Calculations on Na4LiSbO5 (No. 8) with GGA-PBEsol (remark: doubtful) yield a directional harmonic mean hole mass ⟨1/mh*⟩⁻¹ of 6.375 m0.